YAg5S4 (Immm)
functional: r²SCAN
remark: elastically unstable
density ρ: 5.97 g/cm3

CsCuUS3 (cesium copper uranium sulfide) (Cmcm)
functional: r²SCAN+rVV10
density ρ: 5.63 g/cm3

BaLa2Ru intermetallic (Pmmn)
functional: r²SCAN
density ρ: 5.53 g/cm3

Ba2Pt4AuSn3 intermetallic (P-4m2)
functional: r²SCAN
density ρ: 11.1 g/cm3

VRu4Si3 (P4/mmm)
functional: r²SCAN
density ρ: 8.91 g/cm3

BaCuTeF (P4/nmm)
functional: r²SCAN
density ρ: 6.27 g/cm3

Fe2Pd3Pt intermetallic (Cmcm)
functional: r²SCAN
remark: elastically unstable
density ρ: 12.1 g/cm3

InCrB2F8 (C2/m)
functional: r²SCAN+U
density ρ: 3.18 g/cm3

CaZnF5 (calcium zinc fluoride) (C2/c)
functional: r²SCAN
density ρ: 3.34 g/cm3

Nb3AtBr7 (P3m1)
functional: r²SCAN+rVV10
density ρ: 5.57 g/cm3
formation energy with SOC: -0.996 eV per atom

MoCo4Pt intermetallic (F-43m)
functional: r²SCAN
density ρ: 11.9 g/cm3

UTeSe (Pnma)
functional: r²SCAN+rVV10
density ρ: 9.36 g/cm3